First-principles data

Calculations on AlH3Cl adsorbed on Al/Ru-terminated RuAl(110) with rev-vdW-DF2 yield a shortest bond from adsorbate Al to surface Ru of 2.50 Å, a shortest bond from adsorbate Al to surface Al of 2.67 Å, a shortest bond from adsorbate H to surface Ru of 1.68 Å, a shortest bond from adsorbate H to surface Al of 1.80 Å, a Al-Cl bond length within the adsorbate of 2.10 Å and a longest Al-H bond length within the adsorbate of 2.00 Å.